DFT results

Ti2GaN (space group P63/mmc)
functional: r2SCAN
energy of formation: -1.33 eV/atom

Mg2ZnO3 (space group P-3m1)
functional: r2SCAN
energy of formation: -2.51 eV/atom

α-chromia
functional: r2SCAN
energy of formation: -2.44 eV/atom
experimental value: formation enthalpy -1128.4 kJ/mol (hexagonal, 298 K)

Ta₃VC₄ (space group Pm-3m)
functional: r2SCAN
energy of formation: -0.65 eV/atom

strontium zinc oxide (space group P3₁21)
functional: r2SCAN
energy of formation: -2.30 eV/atom

Y₂Si (space group I4/mmm)
functional: r2SCAN
energy of formation: -0.61 eV/atom

Ni₄SnAs₃ (space group Imm2)
functional: r2SCAN
energy of formation: -0.28 eV/atom

Cu₂MoO₅ (space group C2/m)
functional: r2SCAN
energy of formation: -1.40 eV/atom

Zr₅Ge₃ (space group P6₃/mcm)
functional: r2SCAN
energy of formation: -0.87 eV/atom

Y₂N (space group R-3m)
functional: r2SCAN
energy of formation: -1.23 eV/atom

orthorhombic perovskite calcium hafnate
functional: r2SCAN
energy of formation: -3.65 eV/atom
experimental value: formation enthalpy -433 kcal/mol (298 K)

Ti₃N₂ (space group R-3c)
functional: r2SCAN
energy of formation: -1.62 eV/atom

PbBi (space group P-6m2)
functional: r2SCAN
energy of formation: 0.09 eV/atom

GdZnSbO (space group P4/nmm)
functional: r2SCAN
energy of formation: -1.84 eV/atom

strontium arsenate (space group R-3m)
functional: r²SCAN+rVV10
energy of formation: -2.58 eV/atom
experimental value: formation enthalpy -761 kcal/mol, or -2.538 eV/atom (precipitated)

Lu₂Ni₅B₄ (space group C2/m)
functional: r2SCAN
energy of formation: -0.53 eV/atom